gas-phase dissociative electron attachment e⁻ + NbEtF4 → NbF4 + C2H5⁻
functional: CCSD(T)//ωB97X-D3(BJ)
remark: not checked against measurements
thermochemical threshold energy at 0 K: 2.50 eV

gas-phase dissociative electron attachment e⁻ + YCp2(SH) → YCp2⁻ + SH
functional: PBE0-D3(BJ)//ωB97X-D3(BJ)
remark: not checked against measurements
thermochemical threshold energy at 0 K: 3.83 eV

gas-phase dissociative ionization e⁻ + Mn(OH)(hfac) → Mn(hfac)⁺ + OH + 2 e⁻, hfac: hexafluoroacetylacetonato
functional: r2SCAN-D4//ωB97X-D3(BJ)
remark: not checked against measurements
thermochemical threshold energy at 0 K: 11.40 eV

gas-phase dissociative ionization e⁻ + GaCl(NMe2) → GaCl + NMe2⁺ (rearranged) + 2 e⁻
functional: B2GP-PLYP-D3(BJ)//ωB97X-D3(BJ)
remark: not checked against measurements
thermochemical threshold energy at 0 K: 6.65 eV

the gas-phase dissociative electron attachment e⁻ + GeCl3(OSiH3) → GeCl3 + SiH3O⁻
functional: CCSD(T)//ωB97X-D3(BJ)
remark: not checked against measurements
thermochemical threshold energy at 0 K: 1.26 eV

gas-phase dissociative ionization e⁻ + PdF(acac) → Pd(acac)⁺ + F + 2 e⁻, acac: acetylacetonato
functional: B2GP-PLYP-D3(BJ)//ωB97X-D3(BJ)
remark: not checked against measurements
thermochemical threshold energy at 0 K: 10.95 eV

the gas-phase dissociative electron attachment e⁻ + Co(CO)(NO)(NCMe) → Co(CO)(NCMe)⁻ (rearranged) + NO, NCMe: acetonitrile
functional: CCSD(T)//ωB97X-D3(BJ)
remark: not checked against measurements; some of this molecule's thresholds have a large triples correction; a ground state's spin is unsure
thermochemical threshold energy at 0 K: 1.07 eV

gas-phase ion-pair formation e⁻ + SnCl2(NMe2) → SnCl2⁻ + NMe2⁺ (rearranged) + e⁻
functional: r2SCAN-D4//ωB97X-D3(BJ)
remark: not checked against measurements
thermochemical threshold energy at 0 K: 5.43 eV